## CuYZr (P4/nmm)
DFT (r2SCAN) results
ε2 at 0.5 eV excluding the intraband (Drude) term: 62
ε2 at 0.75 eV excluding the intraband (Drude) term: 34
ε2 at 1 eV excluding the intraband (Drude) term: 26
ε2 at 1.25 eV excluding the intraband (Drude) term: 28
ε2 at 1.5 eV excluding the intraband (Drude) term: 28
ε2 at 2 eV excluding the intraband (Drude) term: 20

## C16H8Cl2N6NiO4 (P-1)
r2SCAN+rVV10 results
Ni 3d orbital occupancy per atom: 8.3
band center ε_3d − E_VBM of occupied Ni states: -1.61 eV
C 2p orbital occupancy per atom: 2.4
band center ε_2p − E_VBM of occupied C states: -5.99 eV
O 2p orbital occupancy per atom: 4.5
band center ε_2p − E_VBM of occupied O states: -4.43 eV

## ZnPu2F8 (C2/m)
DFT (r2SCAN) results
nearest-neighbour bond length d(Zn–F): 1.91 angstrom
nearest-neighbour bond length d(Pu–F): 2.22 angstrom

## KPuCl5 (C2/c)
r2SCAN+U results
Bader volume averaged over K sites: 22.3 Å3
Bader volume averaged over Pu sites: 18.2 Å3
Bader volume averaged over Cl sites: 35.5 Å3

## La2NiRh (Amm2)
DFT (r2SCAN) results
unscreened plasma energy of the conduction electrons: 4.34 eV
smallest eigenvalue of the unscreened plasma frequency tensor: 3.60 eV
lowest plasmon energy ħω_pl: 10.35 eV
solar absorptance of an opaque sample: 42 %
T_vis of a 10 nm film: 19 %
bandwidth of hyperbolic dispersion: 0.00 eV

## IK5O2 (Cmcm)
r2SCAN+rVV10 results
energy above the convex hull: 87 meV per atom
cohesive energy per atom: 2.74 eV per atom
density: 2.48 g/cm3
E_form (SOC): -1.265 eV per atom

## GeNi3Si2Ti3 (P-62m)
DFT (r2SCAN) results
unscreened plasma energy of the conduction electrons: 1.83 eV
smallest eigenvalue of the unscreened plasma frequency tensor: 1.52 eV
lowest plasmon energy ħω_pl: 18.73 eV
solar absorptance of an opaque sample: 47 %
T_vis of a 10 nm film: 23 %
bandwidth of hyperbolic dispersion: 0.00 eV

## CoMoPt6 (C2/m)
DFT (r2SCAN) results
unscreened plasma frequency: 3.66 eV
vF,rms: 3.31 ×10⁵ m/s
ρ0λ product: 13.4 ×10⁻¹⁶ Ω m²
smallest intraband plasma frequency: 3.33 eV
maximum plasma energy ħω_p: 4.15 eV
figure of merit ρλ along the optimal transport axis: 11.2 ×10⁻¹⁶ Ω m²

## F6NO2Os (Cmmm)
r2SCAN+rVV10 results
electron effective mass: 10.00 m₀

## Al5La3Ni (P-62m)
DFT (r2SCAN) results
remark: metallic, and in good metals electrons carry most of the heat
carrier thermal conductivity at 300 K according to the Wiedemann–Franz law: 7.7 W m⁻¹ K⁻¹
B/G ratio: 1.74
longitudinal sound velocity: 4.80 km s⁻¹
transverse speed of sound: 2.74 km s⁻¹
average sound speed v_avg: 3.04 km s⁻¹
T_Debye: 319 K
minimum phonon thermal conductivity: 0.71 W m⁻¹ K⁻¹

## EuTa6O16 (Amm2)
DFT (r2SCAN) results
mean atomic volume: 12.8 A^3/atom

## Cl6IrLiTl2 (P-3m1)
hybrid DFT (HSE06) results
theoretical energy gap: 3.24 eV